First-principles data

Within r2SCAN, an O atom (bonded to 1 In and 2 Ga; 3.29 Å from the defect) at an O vacancy (charge +2; the missing O was bonded to 3 Ga; nearest metals Ga at 2.1 Å, Ga at 2.4 Å, Ga at 2.5 Å, In at 3.2 Å and Ga at 3.3 Å) in amorphous In-Ga oxide (In:Ga = 1:2) (remark: such values missed their lab check; a learned potential made the glass) is found to have a nuclear quadrupole coupling constant C_Q of ¹⁷O of 5.31 MHz and an asymmetry ηQ of the quadrupole coupling tensor of 0.51.

A substitutional Hg impurity at the Si site (Hg_Si) in beta-N₄Si₃ [P6₃/m, no. 176] (charge +1, spin 3/2, about C1 symmetry, nucleus: Si with 4 N at 1.71 to 1.74 Å, 1.74 Å from the atom with the most spin, the higher in isotropic coupling's size of 2 such) was studied in HSE06 (remark: the ground state is unsure; the isotropic part lacks core polarization), where its isotropic part of the ²⁹Si hyperfine tensor equals 9.77 MHz and its anisotropic ²⁹Si hyperfine constant b (A∥ = a + 2b) equals -0.13 MHz.

a single La interstitial in amorphous SiOₓ, x = 1.75 (total charge +3, EF halfway between the band edges, sample mean over cells with the metal at each cell's lowest-energy site) was studied in DD-PBE0 on r²SCAN geometries (remark: not checked against measurements; the glass is a bond-switching model), where its solution energy relative to a free La atom equals -2.33 eV.

Within ωB97X-D3(BJ), the reactant complex of the gas-phase abstraction CuCl + GeH3 → Cu + GeH3Cl (total electron spin 1/2) is found to have a total spin population on the atoms of the first reactant of 0.29.

Within ωB97M-V//ωB97X-D3(BJ), the gas-phase addition of HI to Nb((CH₃)₃CN)(N(CH₃)₂)3 giving Nb((CH₃)₃CNH)(N(CH₃)₂)3I (remark: not checked against measurements) is found to have a H(products) − H(reactants) at 298 K of -124.6 kJ mol⁻¹, a Gibbs free energy of reaction at 100 °C and 1 bar of -68.3 kJ mol⁻¹, a Gibbs free energy of reaction at 200 °C and 1 bar of -53.1 kJ mol⁻¹, a Gibbs free energy of reaction at 300 °C and 1 bar of -37.9 kJ mol⁻¹ and a Gibbs free energy of reaction at 400 °C and 1 bar of -22.9 kJ mol⁻¹.

heavily zinc-doped silicon (Fd-3m, 3.12% of sites substituted, 1.5×10²¹ cm⁻³) (periodic dopants in charge state q = 0, undoped lattice parameters from r2SCAN, w/o SOC) was studied in r2SCAN (remark: not checked against measurements), where its number of valence-band holes per acceptor equals 2.

Within harmonic transition-state theory on r²SCAN+rVV10//rev-vdW-DF2, the dissociation of adsorbed N₂O into adsorbed NO and N on CH₂CHCHCH₂-precovered Mo(110) (1.8 CH₂CHCHCH₂ per nm²) (lateral cell area: 1.12 nm²) (remark: the same calculation in rev-vdW-DF2 missed its lab check on clean surfaces' barriers; the layer has a lower arrangement that the search missed; the layer rearranges into a higher form than its reference, and a lower one may exist) is found to have a log₁₀ of the reaction probability per gas-surface collision at 300 °C, without blocking by the layer of 0.0.

Within HSE06 on r²SCAN geometries, an O atom (bonded to 2 In and 2 Zn; 2.60 Å from the defect) at interstitial H (charge +1; as a hydroxyl; nearest metals Ga at 2.4 Å, In at 2.5 Å, In at 2.5 Å, Zn at 2.7 Å and Ga at 2.9 Å) in a-InGaZnO (In:Ga:Zn = 1:3:2) (remark: such values missed their lab check; a learned potential made the glass) is found to have a nuclear quadrupole coupling constant C_Q of ¹⁷O of 2.24 MHz.

Within LAK on r²SCAN geometries, an O atom (bonded to 2 In and 1 Ga; 3.13 Å from the defect) at an O vacancy (charge +2; the missing O was bonded to 1 In and 2 Ga; nearest metals Ga at 1.7 Å, In at 2.3 Å, Ga at 2.9 Å, Ga at 3.0 Å and In at 3.5 Å) in a-InGaZnO (In:Ga:Zn = 3:2:1) (remark: such values missed their lab check; a learned potential made the glass) is found to have a nuclear quadrupole coupling constant C_Q of ¹⁷O of 4.35 MHz.

Within HSE06, a Hf–Cl defect pair (Hf_Al–Cl_O) in α-Al₂O₃ [R3̄c, no. 167] (most stable configuration of each charge state) (remark: the pair may not be bound; not checked against measurements) is found to have a double donor level (+2/+1) above Ev of 6.04 eV, a shift per unit pressure of the (+2/+1) defect level measured from the valence band edge, ET − EV of 4 meV/GPa and a pressure derivative of the (+2/+1) level depth below the conduction-band minimum of 47 meV/GPa.

the aqueous conversion of [Zn(C6H12NO4)(H2O)2]⁺ (distorted octahedral, singlet, ligand bound by 2 alcohol OH, 1 amine N and 1 carboxyl O, protonated at coordinated alcohol O ×2) to [Zn(C6H12NO4)(H2O)3]⁺ (octahedral, singlet, ligand bound by 1 alcohol OH, 1 amine N and 1 carboxyl O, protonated at alcohol O and coordinated alcohol O) (balanced by liquid water; ligand, in any protonation state: bicinate) was studied in LC-ωPBE-D3(BJ)/SMD//B3LYP-D4 with no outer waters (remark: not checked against measurements), where its ΔG⦵ at 25 °C equals 28.7 kJ mol⁻¹.

Within r2SCAN, a Janus monolayer of SnS-type Si₂SSe with the SiS half above and the SiSe half below (optimized after seeding polar displacements) (remark: not checked against measurements; another form is lower than the polar one) is found to have a lattice period along the armchair axis of 4.860 angstrom, a lattice period along the zigzag axis of 3.442 angstrom, a thickness measured from the bottom atomic plane to the top atomic plane of 2.53 angstrom, an armchair component of the polar cation displacement of 0.841 angstrom and a change in electrostatic potential from the vacuum below to the vacuum above of -0.032 V.

A surface Hf atom (bonded to 7 O and F; 5.5 Å below the adsorbate-free surface's top heavy atom) beside intact adsorbed AlMe3 on fluorinated (1̄11) facet of m-HfO₂ (θ_F = 18.3 nm⁻²) (0.76 nm⁻² coverage) was studied in HSE06 ΔSCF on r²SCAN+rVV10 geometries (remark: its lab check passed, but had no case like this; the surface is metastable, as it has a lower form; partly dissociated, with a bond stretched by over 18%; at best metastable, as a reacted form is lower; a bond of the surface opens; less sure for a transition metal in a compound), where its EB(Hf 4f7/2) − EB(substrate Hf 4f7/2) equals 0.05 eV.

Within PBEsol, an indium adatom on zirconium (0001) is found to have a minimum adatom–Zr distance in the ground-state adsorption geometry of 2.98 angstrom, a Δz from the clean surface's topmost atom, at the most stable binding site of 2.31 angstrom and an absolute value of the Hirshfeld-projected spin moment on the adatom, most stable site of 0.00 Bohr magnetons.

Within r2SCAN, an O atom (bonded to 3 Ga; 3.35 Å from the defect) at an O vacancy (charge 0; the missing O was bonded to 3 Ga; nearest metals Ga at 1.5 Å, Ga at 1.7 Å, Ga at 2.4 Å, Ga at 3.1 Å and Ga at 3.4 Å) in gallium zinc oxide (amorphous, 5 Ga per 1 Zn) (remark: not checked against measurements; a learned potential made the glass; with the core hole its sign may differ) is found to have an initial-state O 1s core-level binding energy shift relative to the O average in the defect-free film of 0.49 eV and an initial-state chemical shift of the O 1s XPS binding energy from the same atom's defect-free value of -0.28 eV.

Within LAK on r²SCAN geometries, an In atom (bonded to 6 O at 2.08 to 2.37 Å) in a-InGaZnO (In:Ga:Zn = 5:1:3) (non-defective cell, melt-quench realization 6) (remark: such values missed their lab check, which had only other elements; a learned potential made the glass) is found to have a ¹¹⁵In nuclear quadrupole coupling constant (C_Q) of 218 MHz.